Computed values

We ran r2SCAN+rVV10 on the band of the rock of CH3 bonded to C (mixed with the skeletal bend at CH bonded to two C and O; the 5th highest in wavenumber of 5 such; 2 modes per cell) at the reacting site after the step O-H* + Hf(OiPr)4 → O-Hf(OiPr)3* + iPrOH on α-cristobalite SiO2(101) surface with 4.9 single silanol groups per nm² (cell area 1.6 nm²) (remark: not checked against measurements; the product may have lower forms; less sure, as it couples to atoms that were held) and found that its infrared intensity (per cell, field normal to the surface) is 3.8 km/mol.